DFT results

Within r2SCAN+U, rhombohedral Cs2AcCo2O6 (R-3m) is found to have an unsigned on-site spin magnetic moment (Co, w/ SOC) of 2.47 μB and an unsigned on-site spin magnetic moment (O, w/ SOC) of 0.21 μB. Ni2AuGa (P4/mmm) was studied in DFT (r2SCAN), where its computed band-gap energy (incl. SOC) equals 0.00 eV. Within r2SCAN+U, triclinic KMg2FeAlSi3O12 (P1) is found to have a K 3p orbital occupancy per atom of 6.0, a centroid of the occupied K 3p PDOS (E_VBM = 0) of -11.38 eV, a Fe 3d orbital occupancy per atom of 5.6, a centroid of the occupied Fe 3d PDOS (E_VBM = 0) of -5.13 eV, an Al 3p orbital occupancy per atom of 0.7 and a centroid of the occupied Al 3p PDOS (E_VBM = 0) of -3.56 eV. cubic Cs2BaMnBr6 (Fm-3m) was studied in r2SCAN+U+rVV10, where its net magnetization equals 0.00 Bohr magnetons per atom. Ag2TeS (P1) was studied in r2SCAN+SOC, where its Eg (r2SCAN+SOC) equals 0.56 eV. triclinic C12H16ClN5O2S (P-1) was studied in r2SCAN+rVV10, where its C 2p orbital occupancy per atom equals 2.7, its centroid of the occupied C 2p PDOS (E_VBM = 0) equals -5.33 eV, its H 1s orbital occupancy per atom equals 0.6, its centroid of the occupied H 1s PDOS (E_VBM = 0) equals -5.94 eV, its O 2p orbital occupancy per atom equals 4.7 and its centroid of the occupied O 2p PDOS (E_VBM = 0) equals -3.97 eV. Hf2Ni2Pd2InAl (P-4m2) was studied in DFT (r2SCAN), where its Al NQR frequency ν_NQR (highest line) equals 0.249 MHz. monoclinic Rh3Ir7 (C2/m) was studied in DFT (r2SCAN), where its ΔEf equals -0.01 eV atom⁻¹. Within DFT (r2SCAN), Ca3Ag2Zn2P4 (P-3m1) is found to have a closest Ag–P contact distance of 2.43 Å, a closest Zn–P contact distance of 2.47 Å and a closest Ca–P contact distance of 2.99 Å. Rb3Tb2HoTe6 (C2/m) was studied in r2SCAN+rVV10 (remark: 4f levels left out), where its ΔE_hull equals 0.0 meV atom⁻¹ and its mass per unit volume equals 5.68 g cm⁻³. Within hybrid DFT (HSE06), TbRhO3 (Pnma) (remark: 4f levels left out) is found to have a computed band-gap energy of 2.58 eV. tetragonal PaUSb4 (P4mm) was studied in r2SCAN+rVV10, where its N(EF) including spin-orbit coupling equals 0.83 per eV per atom.